DFT results

* MoWIrNi (Fmmm): HSE06 computed bandgap 0.0 eV
* ordered In<sub>0.5</sub>Ga<sub>0.25</sub>Al<sub>0.25</sub>Sb<sub>0.75</sub>As<sub>0.25</sub> (P1, No. 1), (001) plane strained biaxially by -1%: HSE06 computed bandgap 0.9 eV
* Ba1 C1 F1 (C2/m, No. 12), +2.4% biaxial strain in (001), no Poisson relaxation: DD-RSH-CAM computed bandgap 6.7 eV
* InB2AlN4 (I-4): HSE06 computed bandgap 4.2 eV
* Cl6 Cs2 Pu1 (P-3m1, No. 164), (11-20) plane strained biaxially by +2.4%: PBE0 computed bandgap 3.8 eV
* Li2 Sb1 Te4 Y1 (P2/m, No. 10): r2SCAN+D3(BJ)-ATM computed bandgap 1.1 eV
* ordered TlGaS<sub>1.5</sub>Te<sub>0.5</sub> (P3m1, No. 156): r2SCAN+D3(BJ) computed bandgap 0.4 eV
* Cl2 O2 S1 (Fdd2, No. 43): DD-r2SCANH computed bandgap 8.0 eV
* ordered AlP<sub>0.5</sub>Sb<sub>0.5</sub> (R3m, No. 160): HSE06 computed bandgap 1.0 eV
* Ba2 Fe1 La1 O6 (Fm-3m, No. 225): evGW0@r2SCAN (remark: not the ground state) computed bandgap 2.6 eV
* Nb1 V1 W2 (P4/mmm, No. 123): LAK computed bandgap 0.0 eV
* Ca3 O8 P2 (C2/m, No. 12): HSE06 computed bandgap 7.5 eV
* Ga4NP2Sb (R3m), on the lattice of Ga4NP2As: HSE06 computed bandgap 0.0 eV
* Sn3SiO8 (Cmmm): HSE06 computed bandgap 3.2 eV
* InB3Sb4 (R3m), at 10 GPa: HSE12 computed bandgap 0.0 eV
* Br1 Cl3 K1 Pd1 Rb1 (Pm, No. 6): HSE06 computed bandgap 3.0 eV
* Li1 Ni1 Rh1 Ta1 (I-4m2, No. 119), in the TaRhNiCu lattice: PBEsol computed bandgap 0.0 eV
* Ge1 In2 Pb1 Te2 (Cm, No. 8), +3% biaxial strain in (001), no Poisson relaxation: LDA computed bandgap 0.0 eV
* Hf1 Pt4 Se9 Te1 (P3m1, No. 156), +2.4% biaxial strain in (0001), no Poisson relaxation: HSE06+D3(BJ) computed bandgap 0.0 eV
* Li2 Mg1 O2 Se2 Sr2 (I4/mmm, No. 139): HSE06 computed bandgap 3.9 eV
* Ag2 Ga1 S4 Y1 (I-4, No. 82): MS-B86bl computed bandgap 1.9 eV
* Ag5 Rb1 (P6/mmm, No. 191): HSE06 computed bandgap 0.0 eV
* CaAu4Sb2 (R-3m): LDA computed bandgap 0.0 eV
* Be1 Mg4 S5 (I-4m2, No. 119): PBEsol computed bandgap 3.3 eV